Relaxed structures from a DFT study of Mo on Al's site in Al8SbAs7 (F-43m)

They can include metastable forms and reference structures, such as a clean host or a free molecule. Learned potentials proposed many of the starting structures, and made any amorphous part.

A periodic cell (Al31As28MoSb4, charge +3), relaxed in r2SCAN with forces of up to 0.16 eV/Å left:
64
Lattice="0 11.485 0 -11.485 0 0 0 0 11.485" pbc="T T T"
As -2.887 2.859 0.014
As -8.628 8.599 0.014
Sb -11.368 0.118 0.084
Al -4.324 1.419 1.433
Al -1.487 4.366 1.375
Al -10.067 7.162 1.433
Al -7.12 9.999 1.374
Al -4.239 7.247 1.489
Al -1.51 9.976 1.547
Mo -9.903 1.582 1.61
Al -7.207 4.279 1.561
As -2.887 0.009 2.87
As -5.722 2.869 2.87
As -0.069 2.868 2.864
As -2.889 5.736 2.872
As -8.618 5.765 2.871
As -11.477 8.599 2.869
As -5.75 8.597 2.872
As -8.617 11.417 2.865
Al -1.517 7.239 4.249
Al -4.246 9.969 4.249
Al -7.221 1.538 4.26
Al -9.949 4.265 4.26
Al -4.32 4.316 4.322
Al -7.169 7.167 4.323
Al -1.494 1.381 4.373
Al -10.106 9.992 4.373
As -2.89 2.873 5.747
As -5.744 5.742 5.744
Sb -0.03 5.721 5.724
As -8.613 8.596 5.747
Sb -5.766 11.456 5.723
As -8.623 2.864 5.75
As -2.877 8.609 5.751
As -0.011 11.475 5.756
Al -10.061 1.425 7.158
Al -4.262 1.484 7.226
Al -1.513 4.246 7.239
Al -7.174 4.311 7.156
Al -10.002 7.225 7.227
Al -4.316 7.17 7.167
Al -7.24 9.973 7.239
Al -1.444 10.042 7.173
As -8.621 0.018 8.601
As -11.468 2.866 8.601
As -5.758 2.872 8.603
As -8.613 5.728 8.602
As -2.868 5.76 8.608
As -5.726 8.618 8.608
As -0.013 8.624 8.618
As -2.863 11.473 8.618
Al -1.524 1.549 9.947
Al -4.239 4.247 9.946
Al -7.239 7.247 9.946
Al -9.938 9.962 9.947
Al -7.116 1.375 10.007
Al -10.111 4.37 10.007
Al -1.436 7.181 10.043
Al -4.306 10.05 10.043
As -8.65 2.836 11.454
Sb -5.759 5.726 11.457
As -0.011 5.759 11.478
As -2.851 8.635 11.464
As -5.727 11.475 11.478

A periodic cell (Al31As28MoSb4, charge +1, atomic moments summing to 1.7 μB), relaxed in r2SCAN with forces of up to 0.22 eV/Å left:
64
Lattice="0 11.485 0 -11.485 0 0 0 0 11.485" pbc="T T T"
Al -4.322 1.425 1.426
Al -1.475 4.339 1.395
Al -10.061 7.165 1.426
Al -7.147 10.011 1.396
Al -7.224 4.263 1.499
Al -4.247 7.239 1.483
Al -1.497 9.989 1.513
Mo -9.957 1.529 1.578
As -2.884 0.004 2.866
As -5.735 2.872 2.862
As -0.059 2.909 2.907
As -2.884 5.741 2.875
As -8.615 5.751 2.862
As -11.482 8.602 2.867
As -5.745 8.602 2.875
As -8.577 11.427 2.907
Al -1.504 7.237 4.247
Al -4.249 9.982 4.247
Al -1.481 1.405 4.346
Al -7.213 1.516 4.267
Al -9.97 4.273 4.267
Al -4.323 4.31 4.311
Al -7.176 7.163 4.311
Al -10.082 10.005 4.346
As -8.618 2.868 5.748
As -2.889 2.876 5.743
As -5.746 5.74 5.742
Sb -0.012 5.751 5.746
As -8.61 8.597 5.743
As -2.876 8.611 5.747
Sb -5.735 11.473 5.746
As -0.009 11.477 5.743
Al -10.061 1.425 7.163
Al -4.253 1.494 7.245
Al -7.177 4.309 7.17
Al -1.506 4.255 7.229
Al -9.991 7.232 7.245
Al -4.316 7.17 7.17
Al -7.232 9.98 7.229
Al -1.44 10.046 7.173
As -8.611 0.003 8.59
As -11.483 2.875 8.59
As -5.755 2.873 8.609
As -8.613 5.731 8.61
As -2.875 5.752 8.61
As -5.735 8.611 8.609
As -0.01 8.621 8.62
As -2.865 11.476 8.62
Al -7.158 1.401 10.022
Al -1.506 1.532 9.973
Al -10.085 4.328 10.022
Al -4.258 4.253 9.978
Al -7.233 7.228 9.978
Al -1.44 7.177 10.049
Al -9.954 9.98 9.972
Al -4.31 10.046 10.048
Sb -11.459 0.026 11.48
As -8.612 2.874 11.451
As -2.891 2.87 11.483
Sb -5.739 5.747 11.473
As -0.009 5.745 11.475
As -8.616 8.596 11.482
As -2.86 8.627 11.476
As -5.741 11.478 11.475

A periodic cell (Al31As28MoSb4, charge -1), relaxed in r2SCAN with forces of up to 0.19 eV/Å left:
64
Lattice="0 11.485 0 -11.485 0 0 0 0 11.485" pbc="T T T"
Sb -11.464 0.023 0.021
Al -4.336 1.414 1.421
Al -1.457 4.288 1.434
Al -10.071 7.15 1.421
Al -7.199 10.029 1.433
Mo -9.963 1.523 1.507
Al -7.23 4.256 1.472
Al -4.243 7.244 1.485
Al -1.494 9.991 1.472
As -5.753 2.864 2.864
As -0.016 2.868 2.881
As -8.623 5.733 2.864
As -2.888 5.736 2.864
As -5.752 8.599 2.864
As -0.008 8.597 2.859
As -8.618 11.471 2.881
As -2.889 11.479 2.859
Al -1.503 7.222 4.241
Al -4.264 9.983 4.24
Al -1.452 1.428 4.302
Al -7.248 1.476 4.254
Al -10.011 4.238 4.254
Al -4.326 4.296 4.299
Al -7.19 7.16 4.299
Al -10.058 10.034 4.301
As -8.623 2.863 5.745
As -2.88 2.871 5.728
As -5.757 5.73 5.732
Sb -0.007 5.75 5.749
As -8.615 8.606 5.728
As -2.883 8.603 5.736
Sb -5.734 11.48 5.75
As -0.016 11.47 5.733
Al -10.07 1.416 7.165
Al -4.243 1.49 7.231
Al -1.499 4.241 7.225
Al -7.189 4.297 7.167
Al -9.997 7.242 7.229
Al -4.324 7.162 7.163
Al -7.244 9.988 7.225
Al -1.444 10.042 7.166
As -5.746 2.866 8.594
As -0.011 2.861 8.601
As -8.62 5.742 8.594
As -2.881 5.738 8.604
As -5.748 8.605 8.604
As -0.017 8.606 8.606
As -8.626 11.474 8.6
As -2.88 11.469 8.606
Al -7.184 1.428 10.027
Al -1.503 1.474 9.997
Al -4.261 4.239 9.985
Al -10.058 4.303 10.027
Al -7.246 7.224 9.986
Al -1.44 7.161 10.047
Al -10.013 9.983 9.996
Al -4.325 10.047 10.047
As -8.592 2.894 11.443
As -2.893 2.859 11.479
As -0.016 5.721 11.469
Sb -5.728 5.756 11.478
As -8.627 8.592 11.478
As -2.87 8.616 11.46
As -5.766 11.47 11.469

A periodic cell (Al31As28MoSb4, charge -1, atomic moments summing to 1.6 μB), relaxed in r2SCAN with forces of up to 0.23 eV/Å left:
64
Lattice="0 11.485 0 -11.485 0 0 0 0 11.485" pbc="T T T"
As -2.879 2.866 0.007
As -8.621 8.607 0.007
Sb -11.407 0.08 0.07
Al -4.327 1.423 1.431
Al -1.433 4.288 1.441
Al -10.064 7.159 1.431
Al -7.197 10.052 1.439
Mo -9.834 1.645 1.497
Al -7.236 4.251 1.471
Al -4.237 7.249 1.488
Al -1.462 10.024 1.483
As -0.042 2.827 2.895
As -5.767 2.857 2.872
As -8.63 5.72 2.872
As -2.883 5.73 2.871
As -5.756 8.602 2.871
As -0.007 8.6 2.869
As -8.658 11.439 2.898
As -2.886 11.48 2.87
Al -1.506 7.225 4.247
Al -4.262 9.981 4.247
Al -1.468 1.428 4.327
Al -7.263 1.459 4.26
Al -10.028 4.223 4.26
Al -4.333 4.293 4.307
Al -7.193 7.153 4.307
Al -10.06 10.017 4.33
As -2.889 2.88 5.745
As -5.752 5.734 5.738
As -8.606 8.596 5.746
As -2.88 8.606 5.748
As -0.017 11.47 5.738
As -8.621 2.866 5.757
Sb -0.009 5.753 5.754
Sb -5.734 11.477 5.753
Al -10.07 1.417 7.167
Al -4.236 1.493 7.236
Al -1.506 4.249 7.233
Al -7.183 4.303 7.174
Al -4.321 7.165 7.173
Al -9.993 7.25 7.236
Al -7.238 9.98 7.234
Al -1.44 10.046 7.177
As -5.726 2.873 8.591
As -0.014 2.865 8.6
As -2.878 5.749 8.618
As -8.614 5.76 8.591
As -5.738 8.609 8.618
As -0.011 8.617 8.62
As -8.621 11.473 8.6
As -2.868 11.476 8.62
Al -7.154 1.415 9.998
Al -1.479 1.473 10.02
Al -4.253 4.243 9.995
Al -10.072 4.332 9.997
Al -7.243 7.233 9.996
Al -10.013 10.008 10.02
Al -1.437 7.174 10.059
Al -4.312 10.05 10.059
As -8.517 2.97 11.3
As -0.008 5.73 11.478
Sb -5.728 5.757 11.483
As -2.851 8.635 11.48
As -5.756 11.479 11.477

A periodic cell (Al31As28MoSb4, charge -3), relaxed in r2SCAN with forces of up to 0.17 eV/Å left:
64
Lattice="0 11.485 0 -11.485 0 0 0 0 11.485" pbc="T T T"
As -2.885 2.862 0.006
As -0.103 5.787 0.049
As -8.623 8.601 0.006
As -2.838 8.647 0.013
As -5.698 11.382 0.049
Sb -11.252 0.234 0.063
Sb -5.855 5.631 0.208
Mo -9.309 2.177 0.762
Al -4.307 1.417 1.448
Al -10.068 7.178 1.448
Al -1.369 10.116 1.412
Al -1.439 4.288 1.498
Al -4.251 7.234 1.498
Al -7.198 10.047 1.498
Al -7.525 3.961 1.826
As -8.653 0.176 2.657
As -11.31 2.833 2.657
As -2.822 0.014 2.86
As -2.883 5.753 2.909
As -5.733 8.603 2.908
As -11.472 8.664 2.86
As -5.671 2.828 2.976
As -8.658 5.814 2.976
Al -7.282 1.439 4.223
Al -1.316 1.514 4.192
Al -10.047 4.204 4.223
Al -1.474 7.259 4.245
Al -4.226 10.011 4.245
Al -9.972 10.169 4.192
Al -4.302 4.314 4.368
Al -7.171 7.183 4.368
As -11.478 0.007 5.688
As -2.836 2.854 5.713
As -8.631 8.65 5.713
As -8.62 2.865 5.751
As -5.784 5.702 5.802
Sb -0.014 5.738 5.761
As -2.886 8.6 5.756
Sb -5.748 11.472 5.761
Al -1.429 10.056 7.146
Al -10.072 1.413 7.167
Al -4.261 1.521 7.249
Al -4.341 7.144 7.202
Al -9.965 7.225 7.249
Al -7.221 4.265 7.299
Al -1.554 4.259 7.251
Al -7.227 9.932 7.251
As -0.111 2.808 8.568
As -0.05 8.584 8.595
As -8.677 11.375 8.568
As -2.901 11.435 8.594
As -5.838 2.719 8.693
As -8.766 5.649 8.693
As -2.956 5.704 8.674
As -5.781 8.53 8.674
Al -1.516 1.4 10.018
Al -4.395 4.188 10.044
Al -7.298 7.091 10.043
Al -10.085 9.97 10.018
Al -1.488 7.166 10.051
Al -4.319 9.998 10.051
Al -7.61 1.043 10.47
Al -10.445 3.874 10.471
As -7.988 3.498 10.87

A periodic cell (Al31As28MoSb4, charge -2, atomic moments summing to 2.1 μB), relaxed in r2SCAN with forces of up to 0.23 eV/Å left:
64
Lattice="0 11.485 0 -11.485 0 0 0 0 11.485" pbc="T T T"
Sb -11.325 0.159 0.121
Sb -5.856 5.63 0.112
Al -4.318 1.417 1.423
Al -1.439 4.279 1.434
Al -10.069 7.168 1.423
Al -7.207 10.047 1.434
Al -1.44 10.046 1.436
Al -4.281 7.205 1.462
Mo -9.694 1.793 1.579
Al -7.482 4.004 1.576
As -5.738 2.829 2.879
As -0.054 2.859 2.916
As -8.657 5.748 2.879
As -2.882 5.734 2.86
As -5.752 8.604 2.86
As -0.018 8.607 2.851
As -8.628 11.433 2.916
As -2.879 11.467 2.851
Al -7.278 1.472 4.233
Al -10.014 4.208 4.233
Al -1.502 7.224 4.24
Al -4.262 9.984 4.24
Al -1.47 1.428 4.31
Al -4.328 4.288 4.289
Al -7.197 7.157 4.289
Al -10.058 10.017 4.31
As -2.892 2.876 5.726
As -5.755 5.73 5.723
As -8.61 8.594 5.725
As -2.885 8.601 5.741
As -0.02 11.466 5.726
As -8.618 2.867 5.754
Sb -0.007 5.75 5.753
Sb -5.736 11.478 5.753
Al -10.069 1.417 7.154
Al -4.222 1.484 7.227
Al -7.188 4.298 7.167
Al -1.533 4.255 7.219
Al -4.328 7.159 7.168
Al -10.002 7.264 7.227
Al -7.231 9.953 7.219
Al -1.446 10.041 7.17
As -5.713 2.871 8.571
As -0.044 2.858 8.567
As -2.907 5.739 8.629
As -8.615 5.773 8.571
As -5.748 8.579 8.629
As -0.018 8.627 8.623
As -8.628 11.442 8.567
As -2.859 11.469 8.624
Al -7.148 1.386 9.934
Al -10.1 4.339 9.934
Al -1.455 1.453 10.035
Al -4.301 4.255 10.032
Al -7.232 7.185 10.032
Al -1.45 7.17 10.05
Al -10.033 10.03 10.034
Al -4.316 10.036 10.05
As -8.548 2.939 11.135
As -2.879 2.861 11.476
As -0.01 5.724 11.462
As -8.625 8.608 11.476
As -2.869 8.617 11.477
As -5.762 11.476 11.462

A periodic cell (Al31As28MoSb4, charge -2, atomic moments summing to 3.3 μB), relaxed in r2SCAN with forces of up to 0.27 eV/Å left:
64
Lattice="0 11.485 0 -11.485 0 0 0 0 11.485" pbc="T T T"
Sb -5.834 5.653 0.082
Sb -11.327 0.158 0.156
Al -4.322 1.417 1.415
Al -1.494 4.328 1.429
Al -10.07 7.164 1.415
Al -7.158 9.992 1.429
Al -7.446 4.04 1.535
Al -4.274 7.213 1.456
Al -1.446 10.04 1.451
Mo -9.668 1.818 1.765
As -5.745 2.832 2.863
As -0.188 2.927 2.917
As -8.654 5.742 2.863
As -2.909 5.76 2.865
As -5.727 8.578 2.865
As -0.016 8.599 2.856
As -8.558 11.298 2.917
As -2.887 11.47 2.856
Al -7.308 1.464 4.182
Al -10.023 4.178 4.181
Al -1.504 7.224 4.244
Al -4.262 9.982 4.244
Al -1.486 1.435 4.313
Al -4.334 4.29 4.283
Al -7.196 7.151 4.283
Al -10.051 10.001 4.313
Sb -5.746 0.004 5.737
As -8.63 2.856 5.73
As -2.913 2.872 5.736
Sb -11.481 5.74 5.737
As -5.756 5.729 5.721
As -8.615 8.573 5.736
As -2.877 8.61 5.75
As -0.014 11.473 5.71
Al -10.067 1.419 7.153
Al -4.235 1.481 7.238
Al -7.196 4.29 7.15
Al -1.529 4.255 7.21
Al -4.325 7.161 7.165
Al -10.005 7.252 7.238
Al -7.232 9.958 7.21
Al -1.431 10.055 7.172
As -5.728 2.872 8.563
As -0.033 2.869 8.569
As -2.897 5.746 8.62
As -8.614 5.758 8.563
As -5.74 8.589 8.619
As -0.006 8.647 8.636
As -8.618 11.454 8.569
As -2.839 11.481 8.636
Al -7.155 1.416 9.96
Al -1.432 1.473 10.05
Al -10.07 4.332 9.96
Al -4.303 4.256 10.002
Al -7.23 7.183 10.001
Al -1.44 7.177 10.044
Al -4.309 10.046 10.044
Al -10.012 10.054 10.049
As -8.598 2.889 11.206
As -2.895 2.87 11.462
As -0.016 5.724 11.46
As -8.616 8.591 11.462
As -2.866 8.62 11.469
As -5.762 11.47 11.46

A periodic cell (Al31As28MoSb4, atomic moments summing to 2.4 μB), relaxed in r2SCAN with forces of up to 0.27 eV/Å left:
64
Lattice="0 11.485 0 -11.485 0 0 0 0 11.485" pbc="T T T"
Sb -11.433 0.054 0.042
As -2.886 2.866 0.001
As -8.62 8.601 0
As -2.85 8.636 -0.001
Al -4.326 1.422 1.428
Al -1.448 4.3 1.429
Al -10.064 7.161 1.428
Al -7.186 10.038 1.429
Mo -9.857 1.629 1.538
Al -7.224 4.262 1.455
Al -4.238 7.248 1.485
Al -1.473 10.013 1.506
As -0.078 2.834 2.931
As -5.761 2.864 2.856
As -8.623 5.725 2.856
As -2.887 5.731 2.871
As -5.756 8.599 2.871
As -0.004 8.598 2.874
As -8.652 11.408 2.931
As -2.888 11.483 2.874
Al -1.51 7.227 4.246
Al -4.259 9.976 4.247
Al -7.248 1.481 4.253
Al -10.005 4.238 4.253
Al -4.334 4.298 4.304
Al -7.188 7.151 4.304
Al -1.487 1.405 4.361
Al -10.081 9.999 4.361
As -8.622 2.864 5.748
As -2.901 2.877 5.749
As -5.749 5.737 5.737
Sb -0.012 5.749 5.745
As -8.609 8.585 5.749
Sb -5.737 11.475 5.745
As -2.879 8.607 5.751
As -0.02 11.466 5.756
Al -10.066 1.42 7.166
Al -4.244 1.491 7.241
Al -7.179 4.307 7.165
Al -1.509 4.251 7.228
Al -9.996 7.242 7.24
Al -4.319 7.167 7.173
Al -7.235 9.977 7.227
Al -1.444 10.042 7.19
As -8.609 0 8.592
As -5.729 2.878 8.586
As -0.001 2.877 8.592
As -8.608 5.758 8.586
As -2.871 5.754 8.613
As -5.733 8.615 8.613
As -0.009 8.621 8.633
As -2.865 11.477 8.633
Al -7.141 1.423 9.993
Al -1.48 1.512 9.998
Al -10.063 4.345 9.993
Al -4.25 4.25 9.982
Al -7.235 7.234 9.983
Al -9.976 10.007 9.998
Al -1.437 7.172 10.064
Al -4.314 10.049 10.064
As -8.534 2.952 11.312
As -0.005 5.727 11.479
Sb -5.721 5.761 11.471
As -5.759 11.48 11.479

A periodic cell (Al31As28MoSb4, charge +2, atomic moments summing to 1 μB), relaxed in r2SCAN with forces of up to 0.20 eV/Å left:
64
Lattice="0 11.485 0 -11.485 0 0 0 0 11.485" pbc="T T T"
As -2.895 2.864 0.001
As -8.623 8.592 0
Al -4.325 1.42 1.423
Al -1.475 4.337 1.379
Al -10.068 7.163 1.422
Al -7.147 10.01 1.379
Al -7.231 4.259 1.547
Al -4.246 7.239 1.489
Al -1.507 9.982 1.524
Mo -9.935 1.55 1.567
As -5.737 2.857 2.867
As -0.051 2.887 2.896
As -2.888 5.723 2.864
As -8.632 5.753 2.868
As -5.762 8.597 2.865
As -0.005 8.594 2.861
As -8.601 11.432 2.895
As -2.894 11.483 2.861
Al -1.517 7.232 4.244
Al -4.255 9.97 4.243
Al -1.49 1.39 4.343
Al -7.222 1.516 4.273
Al -9.973 4.268 4.275
Al -4.328 4.306 4.312
Al -7.181 7.16 4.313
Al -10.098 9.996 4.344
As -2.89 2.869 5.736
As -5.749 5.738 5.736
Sb -0.027 5.74 5.744
As -8.619 8.596 5.736
As -2.883 8.605 5.742
Sb -5.75 11.459 5.741
As -0.015 11.473 5.738
As -8.625 2.864 5.753
Al -10.068 1.419 7.159
Al -4.255 1.486 7.232
Al -1.521 4.25 7.231
Al -7.177 4.31 7.161
Al -10 7.233 7.236
Al -4.321 7.166 7.165
Al -7.239 9.967 7.231
Al -1.445 10.042 7.165
As -8.622 0 8.589
As -5.755 2.873 8.601
As -0.004 2.865 8.589
As -8.614 5.731 8.6
As -2.882 5.752 8.608
As -5.735 8.606 8.607
As -0.017 8.621 8.614
As -2.867 11.47 8.613
Al -7.131 1.377 9.998
Al -1.526 1.534 9.965
Al -4.247 4.245 9.971
Al -10.111 4.354 9.997
Al -7.243 7.24 9.969
Al -1.441 7.174 10.037
Al -9.952 9.963 9.965
Al -4.314 10.046 10.036
As -8.649 2.839 11.416
Sb -11.428 0.059 11.474
Sb -5.774 5.715 11.457
As -0.014 5.75 11.472
As -2.864 8.623 11.46
As -5.736 11.473 11.472

A periodic cell (Al31As28MoSb4, charge +3), relaxed in r2SCAN:
64
Lattice="0 11.485 0 -11.485 0 0 0 0 11.485" pbc="T T T"
Sb -11.472 0.011 0
Al -4.304 1.439 1.421
Al -1.411 4.305 1.417
Al -10.046 7.181 1.42
Al -7.179 10.074 1.417
Al -9.985 1.499 1.494
Al -7.236 4.247 1.478
Al -4.243 7.241 1.467
Al -1.474 10.009 1.476
As -2.878 5.736 2.835
As -5.749 8.605 2.835
As -2.846 0.002 2.866
As -5.739 2.873 2.864
As -0.005 2.873 2.866
As -8.611 5.745 2.863
As -11.481 8.637 2.867
As -8.611 11.479 2.866
Al -7.235 1.487 4.221
Al -9.995 4.248 4.221
Al -1.455 7.187 4.167
Al -4.299 10.03 4.165
Al -1.416 1.433 4.304
Al -4.254 4.269 4.263
Al -7.214 7.229 4.264
Al -10.051 10.069 4.304
As -8.611 2.872 5.737
As -2.873 2.854 5.731
As -5.736 5.748 5.715
As -8.63 8.61 5.731
As -0.007 11.477 5.735
Sb -0.002 5.757 5.755
Sb -5.727 11.482 5.756
As -2.964 8.522 5.866
Al -10.053 1.431 7.176
Al -4.241 1.497 7.238
Al -1.467 4.202 7.191
Al -7.209 4.274 7.222
Mo -4.361 7.122 7.196
Al -9.986 7.243 7.238
Al -7.283 10.016 7.191
Al -1.378 10.106 7.254
As -8.605 0.01 8.619
As -2.865 0.02 8.618
As -11.474 2.878 8.619
As -5.75 2.851 8.607
As -8.632 5.733 8.607
As -2.864 5.788 8.597
As -11.464 8.619 8.618
As -5.695 8.62 8.596
Al -1.468 1.499 9.997
Al -4.285 4.211 10.005
Al -7.273 7.201 10.005
Al -9.983 10.015 9.997
Al -7.179 1.435 10.065
Al -10.049 4.305 10.065
Al -1.381 7.234 10.092
Al -4.25 10.103 10.092
As -5.742 0.007 11.481
As -8.613 2.871 11.481
As -2.854 2.877 11.476
As -11.478 5.742 11.481
Sb -5.737 5.749 11.477
As -8.606 8.63 11.478
As -2.862 8.622 11.483

A periodic cell (Al31As28MoSb4, charge +1, atomic moments summing to 1.7 μB), relaxed in r2SCAN with forces of up to 0.12 eV/Å left:
64
Lattice="0 11.485 0 -11.485 0 0 0 0 11.485" pbc="T T T"
Sb -11.479 0.005 0
As -2.861 2.867 0.004
Sb -5.74 5.745 0.001
As -8.617 8.623 0.004
Al -4.302 1.428 1.433
Al -1.423 4.307 1.425
Al -10.056 7.182 1.433
Al -7.177 10.061 1.425
Al -9.987 1.497 1.488
Al -7.235 4.248 1.483
Al -4.245 7.239 1.483
Al -1.484 10 1.489
As -8.612 -0.001 2.865
As -2.86 0.001 2.869
As -5.739 2.873 2.862
As 0.001 2.872 2.864
As -8.611 5.745 2.862
As -2.866 5.739 2.851
As -11.483 8.623 2.869
As -5.744 8.618 2.85
Al -7.236 1.495 4.239
Al -9.989 4.248 4.239
Al -1.476 7.211 4.225
Al -4.273 10.008 4.225
Al -1.422 1.428 4.3
Al -4.276 4.291 4.28
Al -7.192 7.208 4.28
Al -10.057 10.062 4.3
Sb -5.741 0.011 5.733
As -8.614 2.87 5.735
As -2.867 2.859 5.726
Sb -11.473 5.744 5.734
As -5.753 5.731 5.716
As -8.624 8.617 5.726
As -2.875 8.609 5.749
As -0.002 11.482 5.733
Al -10.054 1.429 7.162
Al -4.247 1.493 7.23
Al -1.465 4.221 7.196
Al -7.197 4.287 7.19
Al -9.99 7.237 7.23
Mo -4.321 7.163 7.198
Al -7.262 10.018 7.196
Al -1.412 10.072 7.199
As -8.614 0.012 8.614
As -2.862 0.011 8.61
As -11.471 2.87 8.614
As -5.744 2.865 8.607
As -8.619 5.739 8.607
As -2.84 5.728 8.626
As -11.473 8.622 8.61
As -5.756 8.643 8.627
Al -1.482 1.496 9.994
Al -4.268 4.223 10.012
Al -7.263 7.216 10.011
Al -9.988 10.001 9.994
Al -7.174 1.436 10.052
Al -10.048 4.31 10.053
Al -1.4 7.21 10.072
Al -4.274 10.084 10.072
As -5.744 0.006 11.483
As -8.611 2.873 11.474
As -11.478 5.74 11.483
As -2.863 8.621 11.481

A periodic cell (Al31As28MoSb4, charge -1), relaxed in r2SCAN with forces of up to 0.14 eV/Å left:
64
Lattice="0 11.485 0 -11.485 0 0 0 0 11.485" pbc="T T T"
As -5.737 0.004 0.004
As -11.465 5.734 0.004
Al -4.3 1.434 1.419
Al -1.427 4.308 1.427
Al -10.036 7.17 1.421
Al -7.164 10.043 1.427
Al -9.985 1.487 1.486
Al -7.228 4.242 1.487
Al -4.244 7.227 1.491
Al -1.489 9.982 1.485
As -2.86 0.012 2.85
As -11.459 8.612 2.85
As -11.483 2.865 2.863
As -5.731 2.858 2.858
As -8.612 5.738 2.858
As -2.862 5.729 2.866
As -5.741 8.61 2.866
As -8.606 11.474 2.863
Al -7.225 1.483 4.244
Al -9.99 4.248 4.244
Al -1.478 7.241 4.228
Al -4.231 9.995 4.229
Al -1.426 1.423 4.305
Al -4.318 4.3 4.315
Al -7.17 7.153 4.313
Al -10.046 10.044 4.305
As -11.463 0.006 5.731
As -8.606 2.867 5.727
As -2.866 2.851 5.726
Sb -0.005 5.734 5.734
As -8.619 8.602 5.727
As -2.845 8.627 5.716
Sb -5.74 11.469 5.734
As -5.727 5.745 5.755
Al -10.037 1.433 7.162
Al -4.247 1.476 7.23
Al -1.498 4.227 7.237
Al -7.167 4.304 7.154
Al -9.996 7.224 7.231
Mo -4.288 7.183 7.171
Al -7.244 9.972 7.237
Al -1.415 10.056 7.156
As -8.614 0.006 8.606
As -11.464 2.857 8.606
As -5.742 2.859 8.608
As -8.612 5.729 8.607
As -2.87 5.739 8.608
As -5.732 8.6 8.609
As -0.001 8.611 8.609
As -2.861 11.471 8.608
Al -7.167 1.422 10.046
Al -1.487 1.484 9.982
Al -4.238 4.238 9.985
Al -10.048 4.303 10.046
Al -7.236 7.235 9.985
Al -9.989 9.986 9.982
Al -1.428 7.152 10.056
Al -4.318 10.042 10.056
As -8.606 2.865 11.472
As -2.855 2.866 11.48
Sb -5.739 5.734 11.48
As -8.607 8.617 11.48
As -2.863 8.607 11.478
Sb -11.48 11.478 11.482

A periodic cell (Al31As28MoSb4, charge -1, atomic moments summing to 1.6 μB), relaxed in r2SCAN:
64
Lattice="0 11.485 0 -11.485 0 0 0 0 11.485" pbc="T T T"
As -5.741 0 0.002
As -2.864 2.876 0.001
As -11.482 5.743 0
Sb -5.747 5.735 0.001
As -8.612 8.62 0.004
Al -4.304 1.446 1.421
Al -1.437 4.314 1.432
Al -10.04 7.178 1.421
Al -7.169 10.043 1.435
Al -9.991 1.492 1.492
Al -7.235 4.249 1.5
Al -4.25 7.234 1.488
Al -1.492 9.991 1.487
As -2.862 0.028 2.844
As -11.453 8.623 2.844
As -5.736 2.871 2.874
As -0.005 2.873 2.864
As -8.618 5.747 2.871
As -2.867 5.746 2.875
As -5.74 8.611 2.877
As -8.609 11.478 2.864
Al -1.454 7.248 4.22
Al -4.238 10.024 4.219
Al -1.431 1.434 4.308
Al -7.235 1.486 4.251
Al -9.999 4.247 4.25
Al -4.315 4.319 4.325
Al -7.169 7.16 4.326
Al -10.048 10.053 4.308
As -2.76 8.721 5.65
As -11.46 0.023 5.731
As -8.628 2.856 5.729
As -2.873 2.864 5.73
Sb -0.009 5.734 5.744
As -8.621 8.611 5.731
Sb -5.749 11.474 5.743
As -5.764 5.713 5.795
Mo -4.255 7.25 7.08
Al -10.047 1.439 7.168
Al -4.253 1.488 7.233
Al -7.197 4.281 7.171
Al -9.995 7.229 7.234
Al -1.395 10.084 7.167
Al -1.519 4.246 7.26
Al -7.241 9.971 7.257
As -8.62 0.013 8.613
As -11.471 2.869 8.613
As -5.752 2.861 8.615
As -8.618 5.731 8.614
As -2.922 5.761 8.604
As -5.736 8.574 8.621
As -0.002 8.616 8.612
As -2.864 11.483 8.61
Al -1.493 1.497 9.989
Al -4.248 4.244 9.985
Al -7.244 7.232 9.995
Al -1.451 7.158 10.038
Al -9.989 9.988 9.989
Al -4.317 10.04 10.04
Al -7.175 1.426 10.056
Al -10.054 4.309 10.056
Sb -11.483 0 11.48
As -8.612 2.871 11.482
As -2.869 8.616 11.474

A periodic cell (Al31As28MoSb4, charge -3), relaxed in r2SCAN with forces of up to 0.18 eV/Å left:
64
Lattice="0 11.485 0 -11.485 0 0 0 0 11.485" pbc="T T T"
As -11.479 5.732 0.009
As -5.741 11.477 0.008
Al -4.305 1.443 1.411
Al -1.438 4.295 1.445
Al -10.027 7.166 1.413
Al -7.176 10.032 1.445
Al -9.991 1.48 1.496
Al -7.227 4.243 1.498
Al -4.254 7.217 1.488
Al -1.496 9.976 1.502
As -2.873 0.025 2.843
As -11.446 8.599 2.842
As -5.732 2.853 2.862
As -0.007 2.853 2.874
As -8.617 5.738 2.863
As -2.877 5.713 2.873
As -5.758 8.594 2.873
As -8.618 11.463 2.874
Al -7.231 1.471 4.245
Al -10.001 4.24 4.247
Al -1.462 7.205 4.209
Al -4.269 10.01 4.209
Al -1.437 1.41 4.322
Al -10.061 10.034 4.322
Al -4.352 4.311 4.353
Al -7.159 7.118 4.354
As -2.701 8.772 5.574
As -8.604 2.867 5.716
As -2.863 2.859 5.738
Sb -0.013 5.716 5.75
As -8.612 8.607 5.737
Sb -5.758 11.459 5.75
As -11.462 0.01 5.755
As -5.69 5.778 5.835
Mo -4.146 7.331 7.008
Al -7.156 4.315 7.148
Al -10.029 1.44 7.164
Al -4.251 1.481 7.237
Al -9.99 7.22 7.237
Al -1.417 10.053 7.201
Al -1.531 4.25 7.296
Al -7.22 9.939 7.295
As -2.956 5.8 8.548
As -8.617 0.008 8.612
As -11.461 2.851 8.611
As -5.749 2.859 8.613
As -8.613 5.721 8.614
As -5.671 8.518 8.553
As -0.002 8.596 8.623
As -2.874 11.469 8.621
Al -1.499 1.485 9.982
Al -4.21 4.25 9.951
Al -1.472 7.116 10.025
Al -7.222 7.261 9.951
Al -9.989 9.974 9.983
Al -4.352 10.002 10.028
Al -7.17 1.414 10.051
Al -10.058 4.3 10.052
As -8.61 2.861 11.482
As -2.853 2.872 11.482
Sb -5.748 5.725 11.462
As -8.599 8.619 11.481
As -2.864 8.605 11.48
Sb -0.001 11.474 11.483
